Formula & Case & Theory & Remark & Result \\
\hline
Si vacancy close to the interface of a Si$_{0.75}$Ge$_{0.25}$ epilayer pseudomorphically strained to Si(001) & depth 3.4 Å in Si$_{0.75}$Ge$_{0.25}$ from interface 1, 4 Si nearest neighbours & HSE06 & one site in one model & net spin moment (charge state +2) 0.00 μB; shortest distance across the vacancy, Si-Si (charge state +2) 3.54 Å \\
near-interfacial oxygen vacancy in the SiO$_{2}$/Si(110) system & distance to interface 2 = 2.6 Å, in a-SiO$_{2}$, Si coordination number 2 & HSE06 & one site in one model & net spin moment (charge state +1) 1 μB; shortest distance across the vacancy, Si-Si (charge state +1) 3.90 Å; largest Hirshfeld spin of one atom, on Si (charge state +1) 0.66 μB \\